First-principles data

compound & space group & functional & charge-current spin polarization P_j (majority spin positive) [%] & root mean square Fermi velocity [10⁵ m/s] & minimum directional plasma frequency [eV] & ρλ figure of merit [10⁻¹⁶ Ω m²] & best-axis resistivity scaling figure of merit ρ_0 × λ [10⁻¹⁶ Ω m²] & product of bulk resistivity and mean free path along the least favourable axis [10⁻¹⁶ Ω m²] \\
\hline
Nb4C2PCl2 & R3m & r2SCAN+rVV10 & 0.0 & 5.82 & 0.72 & 18.6 & 12.6 & 351.0 \\
Nb2CCl2 & P-3m1 & r2SCAN+rVV10 & 0.0 & 4.96 & 0.67 & 24.2 & 16.7 & 234.3 \\